DFT results

formula  system  theory  remark  net s spin on the atom (in its PAW sphere) [electrons]
amorphous InGaZnO4 (cooled at 270 K/ps)  H atom (neighbours Zn at 1.59 Å (which has 3 O), Zn at 1.68 Å (3 O); nearest O at 2.51 and 2.57 Å) at an O vacancy holding one H (charge 0; as H on metal; the missing O was bonded to 2 In and 2 Zn; nearest metals Zn at 1.7 Å, Zn at 1.7 Å, In at 2.7 Å, Ga at 3.0 Å and In at 3.2 Å)  LAK on r²SCAN geometries  a learned potential made the glass; the structure isn't a minimum in HSE06; it may ionize in a larger cell; this form is never the stable one in HSE06  0.002